Computed values

PaSBr3 (space group C2/m) | r2SCAN+rVV10 | electron effective mass: 24.00 electron masses
Sr2LaAgSe4 (space group P2/m) | r2SCAN+rVV10 | volume: 28.4 Å³ per atom